Computed values

MACE-MPA-0 (machine-learned potential) gives SnRhSr (space group P4/nmm) (ε_[110] = +1%, uniaxial) an average volume per atom of 27 Å³ per atom.
r²SCAN gives Al2Au3Ta (space group P4/mmm) a formation energy from the elements of -0.2 eV per atom.
PBEsol gives Mg2SeTe (space group R-3m) a theoretical bandgap energy of 0.5 eV.
PBEsol gives Ag2CdHfS2Te2 (space group Fmm2) an average volume per atom of 27 Å³ per atom.
MACE-MPA-0 (machine-learned potential) gives Bi2SO6 (space group Ccce) an average volume per atom of 13 Å³ per atom.
PET-OMAD-S (machine-learned potential) gives PdMoHf2 (space group Fm-3m) an average volume per atom of 17 Å³ per atom.
r²SCAN gives AgAuCaGe2 (space group I-4m2) (using the CaAuCuGe2 cell parameters) (remark: without LO-TO splitting) an ω_max(Γ) of 302 1/cm.
HSE06 gives MnNa2I5Br (space group I4mm) a magnetic moment of 0.3 μB per atom.
optB88-vdW gives L10 IrV (space group P4/mmm) (applied [110]–[001] shear of +5.4%) a density of electronic states g(E) within roughly 0.2 eV on either side of the Fermi level of 1.141 states/eV per atom, an average Fermi velocity of 4.303 10⁵ m/s, a strain-induced change in total energy of 18.43 meV atom⁻¹ and a shear stress component of 7.871 GPa.
HSE12 gives AgCuLa2Ca2P4 (space group Cm) an average volume per atom of 25 Å³ per atom.
r²SCAN gives HfZn2O4 (space group C2/m) (biaxially strained by +1% in the (010) plane) (remark: without LO-TO splitting) an ω_max(Γ) of 725 1/cm.
PET-OMAD-S (machine-learned potential) predicts that AgPtTi6 (space group Pm-3) has a wavenumber of the lowest-lying optical phonon at the Brillouin zone centre (negative if imaginary) of 120.7 1/cm.
LDA gives Al3Hg3Sb3SO2 (space group Cm) a theoretical bandgap energy of 0.3 eV.
r²SCAN predicts that BeMg2ZnTe4 (space group P-42m) has a directionally averaged hole effective mass (harmonic mean) of 0.385 m₀, an ω_max(Γ) of the simulation cell of 396.8 1/cm and a ΔH_mix relative to BeZn3Te4 (P-43m) and BeMg3Te4 (P-43m) of 11.88 meV atom⁻¹.
PET-OMat-S (machine-learned potential) gives chalcopyrite ZnGeAs2 ((110) in-plane biaxial strain of +3.6%, no out-of-plane cell relaxation) a wavenumber of the lowest-lying optical phonon at the Brillouin zone centre (negative if imaginary) of 75.68 1/cm.
SCAN+rVV10 gives PtCaH2 (space group R-3m) a directionally averaged hole effective mass (harmonic mean) of 0.328 m₀.
Measurements on unstrained Ni3Si (Pm-3m) find a band gap of 0 eV (metallic, no gap). HSE12s predicts that L12 Ni3Si (applied [110]–[001] shear of +2.25%) has a theoretical bandgap energy of 0.0 eV.
PBEsol gives MgCdSn2P2As2 (space group P1) (+3% uniaxial strain along [100]) a wavenumber of the lowest-lying optical phonon at the Brillouin zone centre (negative if imaginary) of 55.34 1/cm.
PET-OMat-S (machine-learned potential) predicts that WRuAg2 (space group I-4m2) (remark: doubtful: the cell is unstable against strain in DFT) has a c11 of 88.22 GPa, a c12 of 302.3 GPa, a c13 of 142.5 GPa, a c33 of 271.5 GPa and a c44 of 63.48 GPa.
r²SCAN gives LaKGeF6 (space group P3) a Debye temperature from elastic constants of 305.6 K.
r²SCAN predicts that Zr3SiS (space group Cmcm) has a wavenumber of the lowest-lying optical phonon at the Brillouin zone centre (negative if imaginary) of 104.4 1/cm.
r²SCAN predicts that SnCd3SSe3 (space group R3m) (at 1 GPa) has an average volume per atom of 23 Å³ per atom.
MACE-MPA-0 (machine-learned potential) gives AuLaO2 (space group P63/mmc) a formation energy from the elements of -1.9 eV per atom.
r2SCAN+rVV10 gives InZnAuSc (space group F-43m) a formation energy from the elements of -0.5 eV per atom.